Calculated properties

Q: What does HSE12s give for ordered AlSb0.75P0.25 (Imma) (remark: doubtful: it includes the strain energy of another functional's geometry)?
A: The mixing enthalpy with respect to P42/mnm AlP and P42/mnm AlSb is 44.12 meV per atom.

Task: estimate the DFT (PBEsol) result for ordered AlSb0.5P0.5 (I-42d).
Answer: mixing enthalpy with respect to P42/mnm AlP and P42/mnm AlSb 67.12 meV per atom